{"compound": "HCOOH* → CHOH* + O* on Mo(110) precovered with 1.8 CH₂CHCHCH₂/nm²", "system": "slab area 1.12 × 10⁻¹⁴ cm² per cell", "method": "rev-vdW-DF2", "remark": "this method missed its lab check on clean surfaces' barriers; the layer has a lower arrangement that the search missed; the barrier may be too high, as the path starts above the reactants' lowest state; any barrier to entering the layer is left out", "ETS relative to the gas-phase reactant [eV]": -1.19}
{"compound": "reaction Ir(cod)(Cp)* → Ir(cod)* + (Cp)* on Ir(111) precovered with 1.2 (Cp) per nm²", "system": "1.61 nm² cell, cod: 1,5-cyclooctadiene", "method": "rev-vdW-DF2", "remark": "this method missed its lab check on clean surfaces' barriers; any barrier to entering the layer is left out; DFT didn't follow the whole path", "ETS relative to the gas-phase reactant [eV]": 0.06}